DFT results

Q: What does HISS give for a Si dangling bond (back-bonded to one Ge, one O and one Si) with added S near the interface between HfO<sub>2</sub>/SiO<sub>2</sub> and Si<sub>0.75</sub>Ge<sub>0.25</sub>(001) strained to the Si lattice (0.6 Å into the Si0.75Ge0.25 from interface 1, the upper (001) face of Si0.75Ge0.25 against SiO2) (remark: one site in one model; shallow levels aren't counted; a lower structure may be missing; the passivant also bonds to other atoms; the defect moves or rebonds away from this site)?
A: The energetically favoured charge state with E<sub>F</sub> at the top of the Si<sub>0.75</sub>Ge<sub>0.25</sub> valence band is 1 e and the thermodynamically stable charge state at E<sub>F</sub> = E<sub>CBM</sub> in Si<sub>0.75</sub>Ge<sub>0.25</sub> is -1 e.

Q: What does HISS give for interstitial H near the interface of SiO2 on Si0.75Ge0.25(001) strained to Si (1.9 Å into the amorphous SiO2 from interface 2, bonded to 1 O at charge +1, bonded to 1 Si at charge -1) (remark: one site in one model; shallow levels aren't counted; a lower state of another sort isn't counted; its depth differs with its charge)?
A: The energetically favoured charge state with E<sub>F</sub> at the top of the Si<sub>0.75</sub>Ge<sub>0.25</sub> valence band is 1 e and the thermodynamically stable charge state at E<sub>F</sub> = E<sub>CBM</sub> in Si<sub>0.75</sub>Ge<sub>0.25</sub> is -1 e.

Task: estimate the DFT-HSE06 result for V_Si near the interface of Si<sub>0.75</sub>Ge<sub>0.25</sub> grown pseudomorphically on Si(001) (2.1 Å into the Si0.75Ge0.25 from interface 1, at a site bonded to 4 Si) (remark: one site in one model; shallow levels aren't counted; a nearby site is lower; a lower state of another sort isn't counted).
Answer: energetically favoured charge state with E<sub>F</sub> at the top of the Si<sub>0.75</sub>Ge<sub>0.25</sub> valence band 0.00 e and thermodynamically stable charge state at E<sub>F</sub> = E<sub>CBM</sub> in Si<sub>0.75</sub>Ge<sub>0.25</sub> -2 e